r2SCAN meta-GGA predicts that Ru at the Σ9 (221)[1-10] symmetric tilt grain boundary in fcc Ir (substituting for Ir, 2.25 solute atoms per nm²) has a closest Ru-Ir approach of 2.66 Å, a Bader charge on the ruthenium solute of 0.41 e and a GB expansion along the plane normal, referenced to the clean GB of -0.01 Å.